SiCl2SiCl3/Mo3Si(110) (Si-terminated)
functional: rev-vdW-DF2
shortest interfacial Si–Mo bond, adsorbate Si to surface Mo: 2.48 Å
nearest-neighbor distance from adsorbate Si to surface Si: 2.91 Å
shortest interfacial Cl–Mo bond, adsorbate Cl to surface Mo: 2.61 Å
maximum Cl–Si bond distance in the adsorbate: 2.25 Å
Si-Si bond length of the adsorbed species: 2.40 Å

SiF2 adsorbate on the clean (110) surface of molybdenum, coverage 0.89 per nm², intact
functional: vdW-DF2
closest bonding distance of adsorbate Si to surface Mo: 2.50 Å

adsorbed SiH2F on silicon-terminated MoSi2(10-11) (hexagonal polymorph)
functional: rev-vdW-DF2
remark: the surface itself rearranges; a pose with a barely broken bond is lower; some starts fell apart, so it may be short-lived
shortest interfacial Si–Mo bond, adsorbate Si to surface Mo: 2.54 Å
nearest-neighbor distance from adsorbate Si to surface Si: 2.68 Å
shortest interfacial H–Mo bond, adsorbate H to surface Mo: 1.88 Å
length of the F–Si bond in the adsorbed state: 1.66 Å
maximum Si–H bond distance in the adsorbate: 1.68 Å